Within DFT-r2SCAN, GaCu2SmSr2O7 (No. 46) is found to have an electron band mass of 1.00 m_e.

Within r2SCAN+rVV10, C8H7BF3K (No. 29) is found to have an electron band mass of 3.70 m_e.

Within DFT-r2SCAN, Mn3Sm2Sb4S12 (No. 2) is found to have an electron band mass of 0.63 m_e.

Within r2SCAN+rVV10, NaKS3 (No. 36) is found to have an electron band mass of 0.58 m_e.

Re2PtBa4O12 (No. 12) was studied in DFT-r2SCAN, where its electron band mass equals 1.50 m_e.

Within r2SCAN+rVV10, C11H8O4 (No. 2) is found to have an electron band mass of 4.00 m_e.

Cs3RbV2O7 (C2/m) was studied in DFT-r2SCAN, where its electron band mass equals 9.50 m_e.

antimony(III) oxide fluoride (No. 62) was studied in r2SCAN+rVV10, where its electron band mass equals 0.63 m_e.

Within r2SCAN+rVV10, K2SHI (No. 11) is found to have an electron band mass of 0.38 m_e.

Within r2SCAN+rVV10, BeIBr (No. 46) is found to have an electron band mass of 0.71 m_e.

CaB3O4(OH)3 (P21/c) was studied in DFT-r2SCAN, where its electron band mass equals 0.62 m_e.

VRa3O5 (No. 140) was studied in r2SCAN+U, where its electron band mass equals 6.10 m_e.

Co2V2O11Se2 (No. 11) was studied in r2SCAN+U, where its electron band mass equals 2.40 m_e.

potassium yttrium polyphosphate (No. 15) was studied in DFT-r2SCAN, where its electron band mass equals 0.53 m_e.

titanium(IV) sulphate (No. 12) was studied in r2SCAN+rVV10, where its electron band mass equals 12.00 m_e.

Within r2SCAN+rVV10, ZrIBr (P21/m) is found to have an electron band mass of 0.81 m_e.